orthorhombic CBr2Se4 (#33), -0.75% uniaxial strain parallel to [010] / HSE06+D3 / calculated bandgap: 2.5 eV
orthorhombic LuGa2Al4P7 (#44) / DFT (PBEsol) / V/N: 21 Å³/atom
trigonal ZnHg2STe2 (#156) / DFT (PBEsol) / elastic modulus C44: 14.35 GPa / Poisson's ratio (Voigt–Reuss–Hill average): 0.364 / longitudinal sound velocity vl (polycrystalline): 3.018 km/s / transverse acoustic velocity vT in polycrystalline form: 1.395 km/s / Debye temperature from elastic constants: 151.8 K
rhombohedral In4BN2As3 (#160) / DFT (r2SCAN) / ΔHf: 0.0 eV/atom
paratellurite (TeO2), +1% (001) biaxial strain / hybrid DFT (HSE06) / calculated bandgap: 4.1 eV [experimental value: unstrained TeO2 (α, P41212): optical gap 3.75 eV]
CuPbF6 (P-31c) / DFT (PBEsol) / total magnetic moment per atom: 0.1 μ_B/atom
tetragonal Cs2AgSnBr5Cl (#107) / hybrid DFT (HSE06) / ΔHf: -1.3 eV/atom
C4H21NO6 (P21/m), at 1 GPa / rVV10 / electron effective mass: 0.87 m₀